First-principles data

With r²SCAN, we obtain for Al₅Ga₂N₇ (space group R3m, No. 160) an E_f of -1.4 eV/atom. Calculations on In3GaAl2N4P2 (space group C2) with mBEEF (remark: doubtful: it includes the strain energy of another functional's geometry) yield an E_f of -0.3 eV/atom. Calculations on ordered Ir₃Te₁.₅S₀.₅ (space group R3, No. 146) with PET-OMAD-S (machine-learned potential) yield an E_f of 0.3 eV/atom. Calculations on NiZrMg (space group P6̄2m, No. 189) with PBEsol yield an E_f of -0.2 eV/atom. Calculations on AuAg₃Cs₆I₂ (space group C2, No. 5) with SevenNet-l3i5 (machine-learned potential) yield an E_f of -0.5 eV/atom. Calculations on In₈Au₃Ag (space group P422, No. 89) with PET-OMat-S (machine-learned potential) yield an E_f of -0.1 eV/atom. With PBEsol, we obtain for Zr₃MgN₄ (space group I4/mmm, No. 139) an E_f of -1.7 eV/atom. With LDA, we obtain for PbCs₂F₂Cl₂ (space group I4/mmm, No. 139) (remark: doubtful: it includes the strain energy of another functional's geometry) an E_f of -2.3 eV/atom.